According to harmonic transition-state theory on r2SCAN+rVV10//rev-vdW-DF2, the reaction Ru(CH2CHCHCH2)(PhEt)* → Ru(CH2CHCHCH)(PhEt)* + H* on Ru(0001) (PhEt: ethylbenzene) (remark: the same calculation in rev-vdW-DF2 missed its lab check on barriers) has a 200 °C forward rate constant, log10(k/s⁻¹) of 10.1, a 300 °C forward rate constant, log10(k/s⁻¹) of 10.5, a 400 °C forward rate constant, log10(k/s⁻¹) of 10.8, a log10 of the backward rate constant in site⁻¹ s⁻¹ at 300 °C and unit coverages of 2.1 and a log10 of the reactive sticking coefficient at 300 °C of 0.0.
At the harmonic transition-state theory on r2SCAN+rVV10//rev-vdW-DF2 level, the reaction MoCl4* + B* → MoCl3* + BCl* on the Mo(321) surface (remark: the same calculation in rev-vdW-DF2 missed its lab check on barriers; a lower path, on which other bonds change too, may exist; a reactant or product has no intact minimum) shows a log10 of the forward rate constant in s⁻¹ at 200 °C, per site at unit coverages of -0.1, a log10 of the forward rate constant in s⁻¹ at 300 °C, per site at unit coverages of 2.0 and a log10 of the forward rate constant in s⁻¹ at 400 °C, per site at unit coverages of 3.5.